Calculated properties

At the r²SCAN level, Sn_Cu at the (101)[010] symmetric tilt grain boundary in θ-CuAl$_2$ (substitutional at a Cu site 2.0 Å from the GB plane, one solute per 0.92 nm²) (remark: not checked against measurements; a lower structure of the clean boundary exists) shows an E$_{seg}$ relative to a substitutional site in bulk CuAl$_2$ (negative if bound) of -0.28 eV.
At the r²SCAN level, Si substituting for Cu at the coincidence interface of Al-terminated θ-CuAl2(001) with O-terminated α-quartz SiO2(0001) (solute replacing Cu, d = 2.1 Å from the interface plane, solute density 1/1.08 nm⁻², coincidence cell 3:5, twist 15°, ε(SiO$_2$) = 3.5%, -0.4%) (remark: not checked against measurements; an idealized interface, with no sites tried inside the SiO2; the partner has distorted) shows an E$_{seg}$ relative to a substitutional site in bulk CuAl$_2$ (negative if bound) of -0.18 eV.
According to GGA-PBEsol, Cl substituting for Al at the coincidence interface of Al-terminated θ-CuAl2(001) with TiN(001) (one solute atom per 0.72 nm², matched at 1:4 surface cells, rotated by 0°, TiN strained by 0.3% and 0.3%) (remark: not checked against measurements; an idealized interface, with no sites tried inside the TiN; the solute relaxes over 1 Å off that site) has a minimum segregation energy over all sites, relative to a substitutional site in bulk CuAl$_2$ (negative if bound) of -0.58 eV.